First-principles data

At the WC level, neutral antisite Au on the Pd sublattice in AuIn<sub>8</sub>Pd<sub>6</sub> (space group R-3) (30-atom supercell) shows a density of states N(E) averaged over approximately E<sub>F</sub> ± 0.4 eV of 0.337 states/eV per atom.